First-principles data

Hf2Co3 in Cmce was studied in r²SCAN, where its field gradient Vzz (Hf) equals -7.46 ×10²¹ V/m², its field gradient's asymmetry (Hf) equals 0.00, its quadrupole coupling size (Hf) equals 608 MHz and its highest NQR line (Hf) equals 130 MHz. Within r2SCAN+U, BaCoTeO5 in C2/c is found to have a field gradient Vzz (Ba) of 21.7 ×10²¹ V/m², a field gradient's asymmetry (Ba) of 0.25, a quadrupole coupling size (Ba) of 124 MHz, a highest NQR line (Ba) of 62.6 MHz, a field gradient Vzz (Co) of 3.95 ×10²¹ V/m² and a field gradient's asymmetry (Co) of 0.09. AlCaGe in P-6m2 was studied in r²SCAN, where its field gradient Vzz (Ca) equals 0.79 ×10²¹ V/m², its field gradient's asymmetry (Ca) equals 0.00, its quadrupole coupling size (Ca) equals 0.779 MHz, its highest NQR line (Ca) equals 0.167 MHz, its field gradient Vzz (Al) equals 0.48 ×10²¹ V/m² and its field gradient's asymmetry (Al) equals 0.00. Within r²SCAN, PdAgF$_4$ in P2$_1$/c is found to have a field gradient Vzz (Ag) of 5.86 ×10²¹ V/m² and a field gradient's asymmetry (Ag) of 0.88. Within r2SCAN+U, TiCaBaF$_7$ in P2$_1$/c is found to have a field gradient Vzz (Ba) of 7.01 ×10²¹ V/m², a field gradient's asymmetry (Ba) of 0.88, a quadrupole coupling size (Ba) of 40.0 MHz, a highest NQR line (Ba) of 22.4 MHz, a field gradient Vzz (Ca) of 2.00 ×10²¹ V/m² and a field gradient's asymmetry (Ca) of 0.47. Within r²SCAN, Ti3Au2In3 in P-62m is found to have a field gradient Vzz (Ti) of 4.28 ×10²¹ V/m², a field gradient's asymmetry (Ti) of 0.47, a quadrupole coupling size (Ti) of 25.6 MHz, a highest NQR line (Ti) of 5.36 MHz, a field gradient Vzz (In) of -10.8 ×10²¹ V/m² and a field gradient's asymmetry (In) of 0.41. Within r²SCAN, InAg$_2$Sr$_2$ in P4/mbm is found to have a field gradient Vzz (Sr) of -1.51 ×10²¹ V/m², a field gradient's asymmetry (Sr) of 0.60, a quadrupole coupling size (Sr) of 11.1 MHz, a highest NQR line (Sr) of 1.80 MHz, a field gradient Vzz (Ag) of 9.44 ×10²¹ V/m² and a field gradient's asymmetry (Ag) of 0.41. SnKFrO$_3$ in C2/c was studied in r²SCAN, where its field gradient Vzz (Fr) equals 27.5 ×10²¹ V/m², its field gradient's asymmetry (Fr) equals 0.50, its field gradient Vzz (K) equals -1.95 ×10²¹ V/m², its field gradient's asymmetry (K) equals 0.93, its quadrupole coupling size (K) equals 2.85 MHz and its highest NQR line (K) equals 1.62 MHz. Rh$_4$La$_3$Si$_4$ in I-43m was studied in r²SCAN, where its field gradient Vzz (La) equals -34.0 ×10²¹ V/m², its field gradient's asymmetry (La) equals 0.00, its quadrupole coupling size (La) equals 169 MHz, its highest NQR line (La) equals 36.2 MHz, its field gradient Vzz (Rh) equals -0.97 ×10²¹ V/m² and its field gradient's asymmetry (Rh) equals 0.00. MnPd15Sb4 in P4/mmm was studied in r²SCAN, where its field gradient Vzz (Mn) equals 1.16 ×10²¹ V/m², its field gradient's asymmetry (Mn) equals 0.00, its quadrupole coupling size (Mn) equals 9.23 MHz and its highest NQR line (Mn) equals 2.77 MHz. Within r2SCAN+rVV10, CdKBr$_2$F in P2$_1$/m is found to have a field gradient Vzz (F) of 6.24 ×10²¹ V/m² and a field gradient's asymmetry (F) of 0.13. FrAs$_4$O$_6$Cl in P6/mmm was studied in r2SCAN+rVV10, where its field gradient Vzz (O) equals 10.2 ×10²¹ V/m², its field gradient's asymmetry (O) equals 0.90, its quadrupole coupling size (O) equals 6.30 MHz, its highest NQR line (O) equals 1.69 MHz, its field gradient Vzz (Cl) equals 0.026 ×10²¹ V/m² and its field gradient's asymmetry (Cl) equals 0.00. Within r²SCAN, PbTlLiF$_6$ in P312 is found to have a field gradient Vzz (Pb) of -4.76 ×10²¹ V/m², a field gradient's asymmetry (Pb) of 0.00, a field gradient Vzz (F) of 8.97 ×10²¹ V/m² and a field gradient's asymmetry (F) of 0.47. Ga$_2$PtPd$_5$ in Pbam was studied in r²SCAN, where its field gradient Vzz (Ga) equals 0.32 ×10²¹ V/m², its field gradient's asymmetry (Ga) equals 0.10, its quadrupole coupling size (Ga) equals 1.32 MHz and its highest NQR line (Ga) equals 0.663 MHz. Within r²SCAN, Pd$_4$Ca in I4/m is found to have a field gradient Vzz (Ca) of -0.24 ×10²¹ V/m², a field gradient's asymmetry (Ca) of 0.00, a quadrupole coupling size (Ca) of 0.239 MHz, a highest NQR line (Ca) of 0.051 MHz, a field gradient Vzz (Pd) of 4.13 ×10²¹ V/m² and a field gradient's asymmetry (Pd) of 0.14. Within r2SCAN+rVV10, Nb2NiSe4S2 in C2/m is found to have a field gradient Vzz (Ni) of -8.51 ×10²¹ V/m², a field gradient's asymmetry (Ni) of 0.29, a quadrupole coupling size (Ni) of 33.4 MHz, a highest NQR line (Ni) of 16.9 MHz, a field gradient Vzz (Nb) of 4.20 ×10²¹ V/m² and a field gradient's asymmetry (Nb) of 0.65. C$_2$H$_2$F$_5$N$_3$S in P2$_1$/c was studied in r2SCAN+rVV10, where its field gradient Vzz (S) equals -9.44 ×10²¹ V/m², its field gradient's asymmetry (S) equals 0.01, its quadrupole coupling size (S) equals 15.8 MHz and its highest NQR line (S) equals 7.92 MHz. Within r²SCAN, VYO$_4$ in Cmcm is found to have a field gradient Vzz (Y) of 7.83 ×10²¹ V/m², a field gradient's asymmetry (Y) of 0.60, a field gradient Vzz (V) of 1.69 ×10²¹ V/m², a field gradient's asymmetry (V) of 0.15, a quadrupole coupling size (V) of 2.13 MHz and a highest NQR line (V) of 0.455 MHz. Within r²SCAN, Ga$_3$Nb in I4/mmm is found to have a field gradient Vzz (Nb) of -6.41 ×10²¹ V/m², a field gradient's asymmetry (Nb) of 0.00, a quadrupole coupling size (Nb) of 49.6 MHz and a highest NQR line (Nb) of 8.27 MHz. Al$_2$AgCu$_3$ in C2/c was studied in r²SCAN, where its field gradient Vzz (Ag) equals 3.57 ×10²¹ V/m², its field gradient's asymmetry (Ag) equals 0.21, its field gradient Vzz (Al) equals -0.52 ×10²¹ V/m², its field gradient's asymmetry (Al) equals 0.70, its quadrupole coupling size (Al) equals 1.86 MHz and its highest NQR line (Al) equals 0.516 MHz. RuNi$_4$Mo in Cmcm was studied in r²SCAN, where its field gradient Vzz (Mo) equals 0.66 ×10²¹ V/m², its field gradient's asymmetry (Mo) equals 0.48, its quadrupole coupling size (Mo) equals 0.352 MHz, its highest NQR line (Mo) equals 0.101 MHz, its field gradient Vzz (Ru) equals 2.21 ×10²¹ V/m² and its field gradient's asymmetry (Ru) equals 0.54. Within r²SCAN, PdWHf$_2$ in P4/mmm is found to have a field gradient Vzz (Pd) of -9.45 ×10²¹ V/m², a field gradient's asymmetry (Pd) of 0.00, a quadrupole coupling size (Pd) of 151 MHz and a highest NQR line (Pd) of 45.2 MHz. Within r²SCAN, Au$_2$AgPtBa$_8$ in P2/m is found to have a field gradient Vzz (Ag) of 2.08 ×10²¹ V/m² and a field gradient's asymmetry (Ag) of 0.34. Within r²SCAN, K$_2$PbO$_6$H$_6$ in R-3 is found to have a field gradient Vzz (K) of -0.64 ×10²¹ V/m², a field gradient's asymmetry (K) of 0.00, a quadrupole coupling size (K) of 0.939 MHz, a highest NQR line (K) of 0.470 MHz, a field gradient Vzz (Pb) of -3.34 ×10²¹ V/m² and a field gradient's asymmetry (Pb) of 0.00.